Within hybrid DFT (HSE06), Ge on Y's site next to N on O's site in cubic Y2O3 (Ia-3) (remark: Ge_Y–N_O(+5) may not be converged) is found to have an E_bind (Fermi level at the host's own trapped hole's level, isolated defects minus complex) of 0.20 eV. Within hybrid DFT (HSE06), the (010) surface of Ba3NbP3O (No. 62) (Ba-terminated, with P beneath, from the bulk band edges) is found to have an ionization energy of 3.45 eV. Within r²SCAN with HSE06 band edges, the point defect V_Hf in HfTiO4 (No. 13) is found to have a number of unpaired electrons in the +3 charge state of 1, a number of unpaired electrons in the +1 charge state of 1, a number of unpaired electrons in the 0 charge state of 2, a number of unpaired electrons in the -1 charge state of 1, a number of unpaired electrons in the -2 charge state of 0.00 and a number of unpaired electrons in the -4 charge state of 0.00. Within DFT (r2SCAN), the (100) surface of LaSi5 (No. 12) (Si-terminated, with Si and Si beneath) is found to have a work function φ of 4.56 eV. The (010) surface of forsterite (Mg2SiO4) (No. 62) (terminated by a half-occupied layer of Mg, with O beneath, from the bulk band edges) was studied in DFT (r2SCAN), where its ionization energy equals 7.01 eV. The (111) surface of Nb3Al2C (No. 213) (Al-terminated, with Nb3C beneath and, on the other side, terminated by 3 Al, with 3 Nb beneath) was studied in DFT (r2SCAN), where its average surface formation energy equals 2.49 J m⁻² and its half the trace of the mean surface stress tensor (tensile positive) equals 1.5 N/m. The (021) surface of CrFe3Al2 (No. 65) (terminated by a half-occupied layer of Fe, with Al beneath) was studied in DFT (r2SCAN), where its average surface formation energy equals 2.35 J m⁻² and its half the trace of the mean surface stress tensor (tensile positive) equals 1.1 N/m. The (10-10) surface of η-MgZn2 (P63/mmc) (ending in Mg2Zn over 2 Zn) was studied in DFT (r2SCAN), where its Mg surface-atom displacement along the outward normal, referenced to the slab center equals -0.01 angstrom and its Zn surface-atom displacement along the outward normal, referenced to the slab center equals 0.15 angstrom. The point defect Sr_i in Sr2O(CN2) (No. 166) was studied in r²SCAN with HSE06 band edges (remark: further charges may be stable), where its FWHM at room temperature of the luminescence from hole capture by a centre of charge +1 equals 0.50 eV. A random alloy of Sr3Si0.375Ge0.625O (No. 62) was studied in hybrid DFT (HSE06), where its calculated electronic band gap equals 0.71 eV. Tl3Ni2F7 (Cmmm) was studied in r²SCAN+U+rVV10, where its magnetic moment equals 0.00 μ_B/atom. Within DFT (r2SCAN), the (100) surface of Sr6Sc2Al4O15 (C2) (ending in O over O and Al, from the bulk band edges) is found to have an ionization energy of 6.73 eV. A defect pair of a vanadium atom occupying a Si lattice site and a native C interstitial in 4H-SiC was studied in hybrid DFT (HSE06), where its triple donor level (3+/2+) above Ev equals 0.33 eV, its triple donor level (3+/2+) below Ec equals 2.81 eV, its double donor level (2+/+) above Ev equals 0.84 eV, its double donor level (2+/+) below Ec equals 2.30 eV, its donor level (+/0) above Ev equals 1.24 eV and its donor level (+/0) below Ec equals 1.90 eV. The (011) surface of Pb2CrF7 (No. 14) (F-terminated, with F, F, Cr, F, Pb and F beneath) was studied in r²SCAN+U, where its E_surf equals 0.44 J m⁻². The point defect Al_Sn in Mg4SnSe6 (No. 9) was studied in r²SCAN+rVV10 with HSE06 band edges, where its zero-phonon line energy E_ZPL for capture of an electron by the defect with charge 0 equals 1.68 eV, its relaxation energy for electron capture in charge state 0 equals 0.78 eV, its mean phonon energy ħω for electron capture at q = 0 equals 25 meV, its Huang–Rhys factor S (lower bound, electron capture, q = 0) equals 31.5, its classical barrier height Eb for radiationless electron capture at defect charge 0 equals 0.26 eV and its free-to-bound emission peak (radiative electron capture, initial q = 0) equals 0.90 eV. Within DD-RSH-CAM, the point defect Te_Sb in monoclinic AgSbS2 (No. 15) is found to have a transition level (+/−) above Ev of 1.28 eV and a transition level (+/−) below Ec of 1.04 eV. Within r²SCAN with HSE06 band edges, the point defect H_i in LT-TiPtGe (in the growth regime where the defect forms most readily) is found to have a charge-state +1 formation energy (EF at the VB maximum) of 1.08 eV, a charge-state 0 formation energy (EF at the VB maximum) of 2.44 eV and a charge-state -1 formation energy (EF at the VB maximum) of 3.03 eV. Within r²SCAN+rVV10 with HSE06 band edges, Sb vacancy in CaZn2Sb2 (P-3m1) (remark: further charges may be stable) is found to have a zero-phonon line (ZPL) for hole capture at q = -2 of 0.31 eV and a Franck–Condon shift for hole capture at charge -2 of 0.19 eV. Interstitial H in HfZrO4 (P21) was studied in DD-RSH-CAM (remark: further charges may be stable), where its transition level (+/−) above Ev equals 4.71 eV and its transition level (+/−) below Ec equals 2.03 eV. N on Se's site in YBiSe3 (P21/m) (site 2e at 0.98 0.25 0.66) was studied in r²SCAN+rVV10 with HSE06 band edges (remark: further charges may be stable), where its transition level (+/−) above Ev equals 0.08 eV and its transition level (+/−) below Ec equals 1.84 eV. Within r²SCAN+rVV10 with HSE06 band edges, the point defect Se_Br in BaThBr6 (No. 51) (Wyckoff position 4i (0.07, 0, 0.86)) is found to have a transition level (3+/+) above Ev of 0.35 eV, a transition level (3+/+) below Ec of 3.65 eV, a donor level (+/0) above Ev of 1.24 eV, a donor level (+/0) below Ec of 2.75 eV, an acceptor level (0/−) above Ev of 1.65 eV and an acceptor level (0/−) below Ec of 2.34 eV. Within r²SCAN+rVV10, the (001) surface of MgCdTe2 (No. 115) (terminated by a half-occupied layer of Cd, with Te beneath, from the bulk band edges) is found to have an electron affinity (EA) of 3.72 eV. The point defect F_O in AgCu3O2 (No. 166) (in the growth regime where the defect forms most readily) was studied in r²SCAN with HSE06 band edges, where its defect formation energy at mid-gap equals 1.71 eV. Within DFT (r2SCAN), the (101) surface of CuBe2GaS4 (No. 121) (terminated by a half-occupied layer of Cu, with S beneath) is found to have a calculated electronic band gap of the surface of 2.48 eV. Within DFT (r2SCAN), a self-trapped electron in Li7NbO6 (No. 146) (remark: The perfect crystal gains by a distortion that a defect or a carrier set off in another calculation, so it is probably unstable at 0 K, and these numbers are for the undistorted form) is found to have a polaron binding energy of 0.83 eV, a level depth from the CBM (E_CBM − E) of 1.93 eV and an energy cost of the lattice distortion of 1.10 eV. A random alloy of FexMn1−xPt (x = 0.5) (No. 123) was studied in DFT (r2SCAN) (remark: One of its two starts of the spins gave no result, and may have been far lower, so its energies are only upper limits), where its heat of mixing equals 92.2 meV atom⁻¹, its mixing enthalpy interaction parameter equals 0.737 eV per shared site, its density equals 14.46 g/cm3 and its volume in excess of the Vegard's law prediction equals 0.6 %. Within DFT (r2SCAN), the (012) surface of CoNi3 (Pmmm) (ending in CoNi3 over CoNi3) is found to have a Ni surface-atom displacement along the outward normal, referenced to the slab center of -0.02 angstrom and a Co surface-atom displacement along the outward normal, referenced to the slab center of -0.06 angstrom. Within r²SCAN with HSE06 band edges, the point defect V_F in scheelite-type SrZnF4 (remark: further charges may be stable) is found to have a transition level (+/−) above Ev of 5.94 eV and a transition level (+/−) below Ec of 1.66 eV. Within DFT (r2SCAN), the (111) surface of CsCl-type LiHg (Li-terminated, with Hg beneath) is found to have a work function φ of 2.83 eV. The point defect V_Bi in Bi3GaS6 (No. 36) (Wyckoff site 8b, x = 0.19, y = 0.4, z = 0.07) was studied in hybrid DFT (HSE06) (remark: further charges may be stable), where its transition level (3+/+) above Ev equals 0.78 eV, its transition level (3+/+) below Ec equals 1.36 eV, its transition level (+/3−) above Ev equals 1.23 eV and its transition level (+/3−) below Ec equals 0.91 eV. Within r²SCAN with HSE06 band edges, the point defect Ca_Sn in cassiterite (SnO2) (in the growth regime where the defect forms most readily) is found to have a defect formation energy at mid-gap of 4.30 eV. Within r²SCAN+rVV10 with HSE06 band edges, K on Cu's site in KCu2NbSe4 (Ama2) (site 4b at 0.25 0.39 0.25, in the growth that favours it most) is found to have a charge-state 0 formation energy (EF at the VB maximum) of 1.86 eV.